formula & symmetry & method & largest spin moment on one atom [μB] \\
\hline
LaFe7O12 & Im-3 & r²SCAN & 3.980 \\